Simulation summary

formula & space group & method & result \\
\hline
Cs$_{3}$RbGa$_{4}$H$_{4}$ & Pm, #6 & PBEsol & E$_{f}$ -0.2 eV per atom \\
Cd6S4SeTe & Cm & r²SCAN & V/N 27 Å3/atom \\